| crystal | symmetry | case | functional | remark | top zone-centre optical mode [cm^-1] |
|---|---|---|---|---|---|
| ordered TiMoS2.5Te1.5 | P3m1 | +0.75% uniaxial strain along [1-100] | rVV10 | without LO-TO splitting | 404 |
| LiZrIrPb | F-43m | - | PBEsol | without LO-TO splitting | 361 |
| HfTi2C2 | R-3m | - | PET-MAD-S 1.6 (machine-learned potential) | without LO-TO splitting | 620 |
| NaGeP | R3m | - | PBEsol | without LO-TO splitting | 364 |
| ordered RaSr0.5Ca0.5Br4 | C2/m | +1% uniaxial strain along [010] | r2SCAN | without LO-TO splitting | 156 |
| NiAs-type SnCu | - | +4.5% shear strain between [0001] and [11-20] | PET-OMAD-S (machine-learned potential) | without LO-TO splitting | 234 |
| Ga3Al2NSb4 | R3m | - | r2SCAN | without LO-TO splitting | 592 |
| δ-AuSn | P6_3/mmc | +1% uniaxial strain along [1-100] | HSE06 | doubtful: the k-mesh, or the interpolation on it, may be too coarse; without LO-TO splitting | 154 |